Simulation summary

Formula & System & Functional & Remark & P-Si internuclear distance across the new bond in the optimized product structure [Å] & H-Si internuclear distance across the new bond in the optimized product structure [Å] \\
\hline
clean Si0.5Ge0.5(001)-2×1, strained to the lattice of Si (−2.0%) & reaction PH3(g) → PH2* + H* (dissociative adsorption) at the two atoms of one dimer (bare Si and bare Si), 2.36 nm² cell & r2SCAN+rVV10 & one random arrangement of the alloy & 2.27 & 1.49 \\